Calculated properties

BrIPb (space group R3m, no. 160), +2.4% biaxial (0001) strain at constant perpendicular cell length by rev-vdW-DF2 => average nearest-neighbor distance 3.148 Å, minimum first-shell distance around Br 3.091 Å, maximum first-shell bond length around bromine 3.091 Å
Mo$_{4}$TaTiW$_{2}$ (space group P4/mmm, no. 123), +2.25% (001) biaxial strain by DFT (PBEsol) => strain perpendicular to the (001) plane -1.509 %